r2SCAN meta-GGA gives V2Cr3Si (space group P-3m1) a density of 6.27 g/cm³, an energy above competing phases of 117 meV/atom, a cohesive energy of 4.25 eV/atom and a states at Fermi level of 0.61 per eV per atom.

In the lab, NbP2 (C2/m) shows a density of 5.392 g/cm³ (X-ray). r2SCAN+rVV10 predicts that monoclinic NbP₂ (space group P2₁/c, No. 14) (without spin polarization) has a density of 5.35 g/cm³, a cohesive energy of 5.21 eV/atom and a states at Fermi level of 0.234 per eV per atom.

r2SCAN+U predicts that KSbO3-type Mn₃Bi₃O₁₁ has a density of 8.50 g/cm³ and an energy above competing phases of -24 meV/atom.

r2SCAN+rVV10 predicts that rhombohedral AlGa₂InO₆ (space group R3, No. 146) has a density of 6.31 g/cm³, an energy above competing phases of 50 meV/atom and a cohesive energy of 5.30 eV/atom.